Calculated properties

Compound  Space group  System  Functional  Calculated E_gap [eV]
Ge4HfTa  C2/m  -  SG4  0.00
Ca2STe  R3m  -  HSE06  3.14
AuCuLiPSe4  I-4  uniaxial strain ∥ [001]: +0.5%  MGGAC  1.30
Al5N2P3  R3m  at the lattice parameters of Ga5N2P3  PBEsol  0.00
LiInGeF6  P312  -  LC-ωPBE  9.93
LiNbO3-type GeO3Zn  R3c  -  r2SCAN  2.46
CdZn6Te7  R3m  -  HSE06  1.93
Ca2Cl3N3Sr3Zn  Cm  -  HSE06  3.12
La3RhAl3Ge2  P-62m  -  HSE06  0.00
Cd3HgS2Se2  R3m  -  r2SCAN  0.50
Au2BrI  P-421m  -  r2SCAN  1.87
SrMg2Bi2  I4/mmm  +1% biaxial strain in the (001) plane  MN12-SX  0.69